Computed values

PBEsol predicts that Th5O8Te2 in I4/mmm, No. 139 has a density of 9.92 g cm⁻³. As measured, Cu2ZnSiSe4 (wurtz-stannite, Pmn21) has a density of 5.242 g/cm³ (300 K, X-ray). r2SCAN+rVV10 gives Cu2ZnSiSe4 in Pnma, No. 62 a density of 5.25 g cm⁻³, an energy above the convex hull of competing phases of 33 meV per atom and a cohesive energy of 3.64 eV per atom. Experimentally, Y2Be2SiO7 (P-421m) has a density of 4280 kg/m³. LDA predicts that Y2Be2SiO7 in P-42_1m, No. 113 has a density of 4.59 g cm⁻³. In experiments on NaAlO2 (R-3m), the density is 3.61 g/cm³ (α-NaFeO2 type, high-pressure form, synthesised at 110 kbar and 900 C). r2SCAN predicts that α-NaAlO2 has a density of 3.64 g cm⁻³, an energy above the convex hull of competing phases of 25 meV per atom and a cohesive energy of 5.38 eV per atom. r2SCAN+rVV10 gives TiO(SeO4) in P4/n a density of 4.20 g cm⁻³, an energy above the convex hull of competing phases of 49 meV per atom and a cohesive energy of 4.89 eV per atom. r2SCAN predicts that the zirconium molybdenum gallium boride Zr3Mo2Ga3B in P6_3/mcm, No. 193 has a density of 7.76 g cm⁻³, an energy above the convex hull of competing phases of 38 meV per atom, a cohesive energy of 5.37 eV per atom and a DOS at E_F of 0.53 per eV per atom. r2SCAN predicts that the rubidium bismuth fluoride RbBi2F7 in Pmmn, No. 59 (spin polarization neglected) has a density of 5.86 g cm⁻³ and a cohesive energy of 3.84 eV per atom. r2SCAN gives intermetallic BaAg2 in P6/mmm, No. 191 a density of 6.55 g cm⁻³, a cohesive energy of 2.88 eV per atom and a DOS at E_F of 0.35 per eV per atom. r2SCAN predicts that the samarium vanadium boride SmVB4 in Pbam, No. 55 has a density of 6.52 g cm⁻³, an energy above the convex hull of competing phases of 32 meV per atom and a DOS at E_F of 0.19 per eV per atom. r2SCAN+rVV10 gives the calcium tin selenide CaSnSe2 in R-3m, No. 166 a density of 4.91 g cm⁻³, an energy above the convex hull of competing phases of 73 meV per atom and a cohesive energy of 4.11 eV per atom. PBEsol gives ThRhSbP in P4/nmm, No. 129 a density of 9.81 g cm⁻³ and a DOS at E_F of 0.74 per eV per atom. Experimentally, LiYF4 (I41/a) has a density of 3.98 g/cm³ (single crystal, 300 K). r2SCAN gives tetragonal LiYF4 a density of 4.00 g cm⁻³ and an energy above the convex hull of competing phases of -10 meV per atom.